Calculated properties

Compound & Space group & System & Functional & Remark & Result \\
\hline
monoclinic CdMg$_2$O$_7$Zn$_4$ & Cm & neutral vacant Mg site (site 1 of 2), 28-atom cell & DFT (r2SCAN) & doubtful & net magnetic moment of the simulation cell (spin only) 0.000 Bohr magnetons \\
rhombohedral AlCrF$_6$ & R$\bar{3}$ & neutral Cu at an interstitial site, 32-atom cell & DFT (r2SCAN) & - & maximum host-atom displacement 0.138 angstrom \\
(11$\bar{2}$0)-oriented trigonal AuIn$_2$NiPd surface & P3m1 & 8.7 Å film & DFT (r2SCAN) & - & average nearest-neighbor distance ⟨d$_{NN}$⟩ 2.636 angstrom; separation of the film's two opposite outermost atomic planes 6.957 angstrom; separation of the closest pair of atoms 2.538 angstrom \\
MgSn2HgSe4 & P2/m & neutral Sn vacancy (site 1 of 2), 32-atom cell & DFT (PBEsol) & - & DOS within ~0.4 eV of E$_F$ 0.201 states/eV per atom \\